Calculated properties

Ir2La3Zn4 in C2/m, monoclinic
functional: r²SCAN
bandwidth of hyperbolic dispersion: 0.00 eV
avg. Im ε_inter for λ from 800 to 2500 nm: 44

Rb2TcBr5Cl in I4mm
functional: r2SCAN+rVV10
3p orbital population per Cl atom (occupied states): 5.5
occupied Cl 3p band centre relative to the VBM: -2.16 eV